{"compound": "HfO2", "space_group": "Pca21", "system": "F on O's site next to a vacancy of O, in its lowest form at each charge", "method": "r²SCAN", "remark": "not checked against measurements", "transition level ε(+1/0) measured from the VBM [eV]": 4.22, "pressure coefficient of the (+1/0) transition level relative to the valence band maximum [meV/GPa]": 5, "pressure coefficient of the (+1/0) transition level relative to the conduction band, as depth below the CBM [meV/GPa]": 6}